DFT results

compound; space group; case; theory; result
Na₂PtS₂; Cmc2₁; light: 405, lifetime: 1, gap: G0W0, bands: semilocal; a photovoltaic cell's simulation (drift-diffusion, with G0W0's gap and AMSET on r²SCAN's bands); "power conversion efficiency under 405 nm laser illumination 10.7 %; open-circuit voltage under 405 nm laser illumination 1.93 V; short-circuit current per unit incident power under 405 nm laser illumination 117 mA/W; FF under 405 nm laser irradiation 47 %"
Li₂RuO₃; P2₁/m; double counting: following, bands: r2scan, kelvin: 600; r²SCAN+DMFT at 600 K; DMFT magnetic-ion character of the band-edge states (lesser of the two edge values, 0 if there is no gap or a broad band defines it) 0.00 %
Ti2Ge3; Cmce; -; r²SCAN; ΔEf -0.41 eV atom⁻¹
GdRhZn₄; F-43m; -; r²SCAN+rVV10; calculated minimum vertical gap between the valence and conduction bands 0.39 eV